Calculated properties

According to GGA-PBEsol, Ni₃La₂Ge (R3̄m) has a formation energy of -0.4 eV per atom. According to WC, NaBi2 (Fd-3m) (remark: doubtful) has a formation energy of -0.1 eV per atom. According to LDA, In4AlN2Sb3 (R3m) (remark: doubtful: it includes the strain energy of another functional's geometry) has a formation energy of 0.1 eV per atom. According to MACE-MPA-0 (machine-learned potential), PtFe₃N (Pm3̄m) has a formation energy of -0.2 eV per atom. According to PET-MAD-S 1.6 (machine-learned potential), Tl₃Ag₃Te₅Se (Cm) has a formation energy of -0.2 eV per atom. According to MACE-MPA-0 (machine-learned potential), CaB₂SnO₆ (R3̄c) has a formation energy of -2.6 eV per atom. At the mBEEF level, GaIn₃N₂As₂ (P3m1) shows a formation energy of 0.0 eV per atom. According to r²SCAN, MgCd2S2Se (P1) has a formation energy of -1.0 eV per atom. At the r²SCAN level, Pt₄ZrHfMg₂ (P4/mmm) shows a formation energy of -1.0 eV per atom. At the GGA-PBEsol level, Al3Au4Zn (P4/mmm) shows a formation energy of -0.3 eV per atom. At the GGA-PBEsol level, ordered YIn₀.₅Al₀.₅ (Amm2) shows a formation energy of -0.5 eV per atom. According to GGA-PBEsol, Hg₂As₃Br (C2/c) has a formation energy of -0.2 eV per atom. According to WC, LuBa₂O₃Cl (P4/nmm) (remark: doubtful: it includes the strain energy of another functional's geometry) has a formation energy of -3.2 eV per atom. At the MACE-MPA-0 (machine-learned potential) level, Ni₄MnSc (F4̄3m) shows a formation energy of -0.3 eV per atom. According to PET-OMAD-S+D3(BJ) (machine-learned potential), Zn₃Pb₂STe₄ (R3m) has a formation energy of -0.2 eV per atom. At the LDA level, KCa2InCl6 (R3) shows a formation energy of -2.2 eV per atom. At the vdW-DF level, Au₂Pd₂Sr₂Si₃Ge (C2) (remark: doubtful: it includes the strain energy of another functional's geometry) shows a formation energy of -0.5 eV per atom. At the r²SCAN level, gamma-AgMgSb shows a formation energy of -0.3 eV per atom. At the TPSS level, AuRb₃Br₂ (Immm) (remark: doubtful: it includes the strain energy of another functional's geometry) shows a formation energy of -1.3 eV per atom. At the MACE-MPA-0 (machine-learned potential) level, Ta₂CaO₆ (P4/mmm) shows a formation energy of -3.2 eV per atom. According to PET-MAD-S 1.6 (machine-learned potential), CuLuBaSe₃ (Cmcm) has a formation energy of -1.8 eV per atom. At the WC level, SnZn₂ (Fm3̄m) shows a formation energy of 0.3 eV per atom. According to PET-MAD-S 1.6 (machine-learned potential), ordered SrGa₁.₅Al₂.₅ (P4̄m2) has a formation energy of -0.4 eV per atom. At the r2SCAN+rVV10 level, Zn₄SnSe₅ (I4̄m2) shows a formation energy of -0.6 eV per atom.